Computed values

reactant complex of the gas-phase protolysis CuCl + (CH3)2NNH2 → Cu(CH3N(CH3)NH) + HCl, multiplicity: singlet | ωB97X-D3(BJ) | entropy at 298 K and 1 bar relative to the separated reactants -156.3 J/(mol K) | total Hirshfeld charge on the first reactant's atoms -0.25 e
methylated a-SiO2 representing SiOCH, with surface densities of 2.8 nm⁻² for Si-CH3 and 1.4 nm⁻² for OH, reaction O-H* + SiH3Cl → O-SiH3* + HCl, A = 1.45 nm², P = 10 Pa | transition-state theory on r2SCAN+rVV10 (remark: this method missed its lab check on sticking probabilities; one patch of a glass that a learned potential made; the slab may have a lower form) | log10 of the net rate per site in s⁻¹, ignoring competing reactions (150 °C) -7.4 | log10 of the net rate per site in s⁻¹, ignoring competing reactions (250 °C) -5.9 | log10 of the net rate per site in s⁻¹, ignoring competing reactions (350 °C) -4.9 | log10 of the net rate per site in s⁻¹, ignoring competing reactions (450 °C) -4.1
TiBr4* on Si-terminated C54-TiSi2(111) precovered by Ti* at 17.6 nm⁻², 1.36 nm² of surface per periodic cell | rev-vdW-DF2 (remark: the program warned about an electronic state; it may split as it lands) | net Bader charge on the adsorbate -2.05 e | work function change on adsorption 0.34 eV | highest harmonic wavenumber of the adsorbate 217 cm-1
a-InGaZnO4 obtained at a quenching rate of 3 K ps⁻¹, O atom (bonded to 1 In and 1 Ga; to 1 In, 1 Ga and 1 Zn without the defect; 2.99 Å from the defect) at an O vacancy holding two H (charge 0; as two H on metals; the missing O was bonded to 2 In and 1 Zn; nearest metals In at 2.0 Å, In at 2.1 Å, Zn at 2.2 Å, Ga at 2.9 Å and Zn at 3.3 Å) | r²SCAN (remark: such values missed their lab check; a learned potential made the glass) | quadrupole coupling C_Q of ¹⁷O 5.15 MHz | field-gradient asymmetry η 0.37